Computed values

Task: estimate the r2SCAN (on a learned potential's structures, which DFT didn't relax again where its forces were small, with any size correction from that potential's own relaxations) result for Ca3SbBO3 (P63/mmc, hexagonal) (ion: Li, by: interstitial, directions: 1).
Answer: lithium interstitial migration energy along the most favorable pathway 1.26 eV

Task: estimate the r2SCAN (on a learned potential's structures, which DFT didn't relax again where its forces were small, with any size correction from that potential's own relaxations) result for La3Ga5O12 (Ia-3d, cubic) (ion: Li, by: interstitial, directions: 1).
Answer: lithium interstitial migration energy along the most favorable pathway 0.305 eV

Task: estimate the r2SCAN (on a learned potential's structures, which DFT didn't relax again where its forces were small, with any size correction from that potential's own relaxations) result for K4Hf5O12 (P-3m1, trigonal) (ion: Li, by: interstitial, directions: 1).
Answer: lithium interstitial migration energy along the most favorable pathway 1.12 eV

Task: estimate the r2SCAN (on a learned potential's structures, which DFT didn't relax again where its forces were small, with any size correction from that potential's own relaxations) result for Bi2(SeO3)2(SeO4) (C2/c, monoclinic) (ion: Li, by: interstitial, directions: 1).
Answer: lithium interstitial migration energy along the most favorable pathway 0.519 eV

Q: What does r2SCAN (on a learned potential's structures, which DFT didn't relax again where its forces were small, with any size correction from that potential's own relaxations) give for Ca2ZnN2 (I4/mmm) (ion: Li, by: interstitial, directions: 1)?
A: The lithium interstitial migration energy along the most favorable pathway is 0.636 eV.